Simulation summary

[r2SCAN+rVV10] W2Te3 (space group C2/m, no. 12): formation enthalpy = 0.05 eV/atom
[r2SCAN+U] In2CrO3 (space group Pm, no. 6): density = 6.34 g/cm3, total density of states (TDOS) at E_F = 0.055 per eV per atom
[r²SCAN] Rh2O3 (space group R-3c): modulus of elasticity in shear = 112.4 GPa, Young modulus = 293 GPa
[r2SCAN+rVV10] Bi2Se3 (space group C2/m): formation enthalpy = -0.38 eV/atom [observed: Bi2Se3 (R-3m): formation enthalpy = -33.9 kcal/mol (298 K, vapour pressure)]
[r²SCAN] Mg2Fe6Ni6As7 (space group P-6, no. 174): maximum local moment m_max = 2.61 Bohr magnetons, μ_0M = 0.20 T, Fermi-level spin polarization magnitude = 9 %, energy gain of the FM state over the most stable alternative spin configuration = -58 meV per magnetic atom
[r²SCAN] V2Sn (space group I4/mmm, no. 139): density = 7.43 g/cm3, ΔE vs. competing phases = -32 meV atom⁻¹, cohesive energy E_c = 4.37 eV/atom
[r2SCAN+rVV10] Al2ZrS5 (space group Cm, no. 8): volume per atom = 21.5 A^3/atom
[DD-r2SCANH with spin-orbit coupling] SrHgSb2O7 (space group Imma, no. 74): DD-r²SCANH direct–fundamental gap difference E_g,dir − E_g = 0.41 eV
[r²SCAN] SrCu3O3 (space group I-4m2, no. 119): volume per atom = 15.1 A^3/atom
[r²SCAN] SrNi3B3 (space group C2/m): modulus of elasticity in shear = 51 GPa, Young modulus = 133 GPa
[r²SCAN] Y3B (space group R-3m, no. 166): density = 4.63 g/cm3, ΔE vs. competing phases = 61 meV atom⁻¹, cohesive energy E_c = 4.81 eV/atom, total density of states (TDOS) at E_F = 0.60 per eV per atom
[r²SCAN] MnCoIr2 (space group P4/mmm, no. 123): density = 15.81 g/cm3, ΔE vs. competing phases = 16 meV atom⁻¹, cohesive energy E_c = 5.78 eV/atom, total density of states (TDOS) at E_F = 0.71 per eV per atom